First-principles data

gaseous MgEt(NH2), name: amido(ethyl)magnesium | ωB97M-V without VV10//ωB97X-D3(BJ) | electric dipole moment 0.19 D
gaseous MgCp2(py), py: pyridine | PBE0-D3(BJ) | molecular dipole moment 6.48 D | E(HOMO) -5.50 eV | calculated ε_LUMO − ε_HOMO 3.68 eV | ZPE 676.7 kJ/mol | molar entropy under standard conditions of pressure, 298 K 527 J/(mol K) | calculated harmonic wavenumber of the strongest IR absorption band 783 cm^-1